Computed values

Compound & Symmetry & System & Theory & Remark & Result \\
\hline
Ta2O5 & Cmmm & Sn substituting for Ta, 1 in 8 & PBE & doubtful & total spin moment per cell 0.173 μB; maximum spin magnetic moment on a single atom 0.016 μB \\
Al3B5N8 & Cm & C substituting for N (site 4 of 6), 1 in 16 & LDA & doubtful & total spin moment per cell 0.500 μB; maximum spin magnetic moment on a single atom 0.291 μB \\
MgMn$_2$O$_4$ & I4$_1$/a, tetragonal & nitrogen substitutional on oxygen (N$_{\mathrm{O}}$), N doping level: 12.5% & PBEsol & not the ground state & total spin moment per cell 11.03 μB; maximum spin magnetic moment on a single atom 3.448 μB \\
CdSnO$_3$ & R32, rhombohedral & aluminum substitutional on tin (Al$_{\mathrm{Sn}}$), sublattice concentration 1/6 & PBE+D3(BJ) & - & total spin moment per cell 0.999 μB; maximum spin magnetic moment on a single atom 0.136 μB \\
Ge$_5$Si$_3$ & P3m1, trigonal & neutral missing germanium atom (v$_{\mathrm{Ge}}$) (site 2 of 5), 32-atom simulation cell & r2SCAN & doubtful: the moment doesn't fit the electron count, so bands are partly filled on this k-mesh & total spin moment per cell 0.551 μB; maximum spin magnetic moment on a single atom 0.032 μB \\
Mg$_4$ZnCdO$_6$ & Pm, monoclinic & neutral missing magnesium atom (v$_{\mathrm{Mg}}$) (site 2 of 4), 24-atom simulation cell & r2SCAN+D4 & - & total spin moment per cell 2 μB; maximum spin magnetic moment on a single atom 0.359 μB \\
YSc$_2$N$_3$ & P$\bar{3}$m1, trigonal & neutral missing scandium atom (v$_{\mathrm{Sc}}$) (site 2 of 3), 36-atom simulation cell & PBE & doubtful: the moment doesn't fit the electron count, so bands are partly filled on this k-mesh & total spin moment per cell 1.963 μB; maximum spin magnetic moment on a single atom 0.246 μB \\
Sc2InGaO6 & R3 & neutral Sc vacancy (site 1 of 2), 40-atom cell & r2SCAN & - & total spin moment per cell 3 μB; maximum spin magnetic moment on a single atom 0.664 μB \\
K2PdCl4 & P4/mmm & Sb substituting for Pd, 1 in 4 & SCAN & - & total spin moment per cell 1 μB; maximum spin magnetic moment on a single atom 0.324 μB \\
Al$_4$GaInN$_6$ & Cm, no. 8 & C atom occupying a N lattice site (site 1 of 6), 1 in 24 & r2SCAN & - & total spin moment per cell 1 μB; maximum spin magnetic moment on a single atom 0.380 μB \\
SiO$_2$ & C2, monoclinic & gallium substitutional on silicon (Ga$_{\mathrm{Si}}$) (site 3 of 3), sublattice concentration 1/8 & r2SCAN & - & total spin moment per cell 1 μB; maximum spin magnetic moment on a single atom 0.185 μB \\
HfGeZrTiO$_8$ & C2, monoclinic & neutral copper in an interstitial position (Cu$_{\mathrm{i}}$), 24-atom simulation cell & AM05 & - & total spin moment per cell 1 μB; maximum spin magnetic moment on a single atom 0.472 μB \\
TiSnS3Se & P3m1 & neutral Sn-on-Se antisite, 24-atom cell & PBE+D3(BJ) & doubtful & total spin moment per cell 0.273 μB; maximum spin magnetic moment on a single atom 0.056 μB \\
HgZn$_3$S$_4$ & P$\bar{4}$m2, tetragonal & copper substitutional on mercury (Cu$_{\mathrm{Hg}}$), 1 in every 4, with +1.2% equibiaxial strain parallel to (001) in the ordered crystal's frame & r2SCAN & doubtful & total spin moment per cell 0.384 μB; maximum spin magnetic moment on a single atom 0.160 μB \\
BiSb$_3$Se$_3$Te$_3$ & Cm, monoclinic & arsenic substitutional on selenium (As$_{\mathrm{Se}}$) (site 2 of 3), sublattice concentration 1/9 & PBE+D3 & doubtful & total spin moment per cell 0.000 μB; maximum spin magnetic moment on a single atom 0.000 μB \\
Mg2Cd2Se3Te & P3m1 & neutral Mg vacancy (next to 4 Se), 32-atom cell & PBE & doubtful: the moment doesn't fit the electron count, so bands are partly filled on this k-mesh & total spin moment per cell 1.556 μB; maximum spin magnetic moment on a single atom 0.217 μB \\
zinc-blende SiGe & F$\bar{4}$3m, cubic & arsenic substitutional on germanium (As$_{\mathrm{Ge}}$), sublattice concentration 1/16 & revPBE & doubtful & total spin moment per cell 0.282 μB; maximum spin magnetic moment on a single atom 0.019 μB \\
CdMnTe$_2$ & Cm, monoclinic & neutral missing tellurium atom (v$_{\mathrm{Te}}$) (next to 3 Cd and 1 Mn), 32-atom simulation cell & r2SCAN & - & total spin moment per cell 0.000 μB; maximum spin magnetic moment on a single atom 4.342 μB \\
TeSO6 & R-3 & neutral Te vacancy, 32-atom cell & PBEsol & - & total spin moment per cell 6.001 μB; maximum spin magnetic moment on a single atom 0.529 μB \\
Ga$_3$AlN$_4$ & P3m1, trigonal & carbon substitutional on nitrogen (C$_{\mathrm{N}}$) (site 3 of 4), sublattice concentration 1/16 & PBE & doubtful & total spin moment per cell 0.437 μB; maximum spin magnetic moment on a single atom 0.164 μB \\
TaNbO$_5$ & P2/m, monoclinic & arsenic substitutional on oxygen (As$_{\mathrm{O}}$) (site 5 of 6), As doping level: 5% & PBEsol & doubtful & total spin moment per cell 1.003 μB \\
In$_2$GaAlN$_4$ & I$\bar{4}$2m, tetragonal & neutral missing gallium atom (v$_{\mathrm{Ga}}$), 32-atom simulation cell & PBE & - & total spin moment per cell 1 μB; maximum spin magnetic moment on a single atom 0.182 μB \\
SrCrO$_2$ & P4/mmm, tetragonal & gold substitutional on chromium (Au$_{\mathrm{Cr}}$), sublattice concentration 1/8 & PBE+U & doubtful: the moment doesn't fit the electron count, so bands are partly filled on this k-mesh & total spin moment per cell 3.889 μB; maximum spin magnetic moment on a single atom 3.482 μB \\
Ca$_4$GeN$_4$ & P2$_1$/c, monoclinic & aluminum substitutional on germanium (Al$_{\mathrm{Ge}}$), sublattice concentration 1/4 & r2SCAN & - & total spin moment per cell 0.999 μB; maximum spin magnetic moment on a single atom 0.190 μB \\
GeSi$_5$N$_8$ & I$\bar{4}$, tetragonal & gallium substitutional on silicon (Ga$_{\mathrm{Si}}$) (site 2 of 2), sublattice concentration 1/10 & LDA & doubtful & total spin moment per cell 0.451 μB; maximum spin magnetic moment on a single atom 0.030 μB \\
thortveitite-type Cd$_2$V$_2$O$_7$ & - & nitrogen substitutional on oxygen (N$_{\mathrm{O}}$) (site 1 of 3), sublattice concentration 1/21 & LDA+U & - & total spin moment per cell 1 μB; maximum spin magnetic moment on a single atom 0.551 μB \\
α-NaAlO$_2$ & - & neutral missing sodium atom (v$_{\mathrm{Na}}$), 52-atom simulation cell & PBE & doubtful: the moment doesn't fit the electron count, so bands are partly filled on this k-mesh & total spin moment per cell 0.522 μB; maximum spin magnetic moment on a single atom 0.029 μB \\
epsilon-InSe & - & lead substitutional on indium (Pb$_{\mathrm{In}}$) (site 2 of 2), +1.5% (0001) epitaxial strain, dopant fraction 1/16 & revPBE+D3(BJ) & doubtful: the moment doesn't fit the electron count, so bands are partly filled on this k-mesh & total spin moment per cell 0.709 μB; maximum spin magnetic moment on a single atom 0.212 μB \\
In2Al3As4Sb & Cm & neutral Al vacancy (site 1 of 3), 30-atom cell & PBE+D4 & doubtful: the moment doesn't fit the electron count, so bands are partly filled on this k-mesh & total spin moment per cell 1.445 μB; maximum spin magnetic moment on a single atom 0.429 μB \\
In4TeSe2S & P3m1 & Bi substituting for S, 1 in 4 & HSE06 & doubtful & total spin moment per cell 0.500 μB; maximum spin magnetic moment on a single atom 0.086 μB \\
PbSnSSe & R3m, rhombohedral & neutral tin antisite on the selenium site (Sn$_{\mathrm{Se}}$), 28-atom simulation cell & PBE & doubtful & total spin moment per cell 0.148 μB; maximum spin magnetic moment on a single atom 0.015 μB \\
w-BN & P6$_3$mc, hexagonal & neutral missing boron atom (v$_{\mathrm{B}}$), 36-atom simulation cell & PBE+D3 & doubtful: the moment doesn't fit the electron count, so bands are partly filled on this k-mesh & total spin moment per cell 1.875 μB; maximum spin magnetic moment on a single atom 0.589 μB \\